Computed values

| formula | system | theory | remark | bulk-referenced electron affinity (average of the two surfaces) [eV] |
|---|---|---|---|---|
| unsupported (112) nanosheet comprising 8 cationic layers of t-Hf0.5Zr0.5O2 (P42/nmc) | Miller indices referred to a 3.6 × 3.6 × 5.2 Å cell, alternating Hf and Zr planes, 3 HF adsorbed per 37 Å² cell on each surface | r²SCAN+rVV10 | not checked against measurements; it may have no barrier to the lower form; sensitive to the arrangement of H; only metastable; the k-mesh can miss a band edge | 3.04 |
| substrate-free ZrO2 film 8 cation layers thick, cut parallel to the (-101) plane of the monoclinic P21/c crystal | substitutional NH on O sites, 3 per side per 35 Å² cell | r²SCAN+rVV10 | not checked against measurements; sensitive to the arrangement of H; the k-mesh can miss a band edge | 1.32 |
| a free-standing (110) film of 5 cation layers cut from cubic (Fm-3m) HfO2 | bare, held to its symmetry | one-shot HSE06 on r²SCAN+rVV10 orbitals and geometries | not checked against measurements; keeps its phase only while its symmetry is held; the k-mesh can miss a band edge | 0.85 |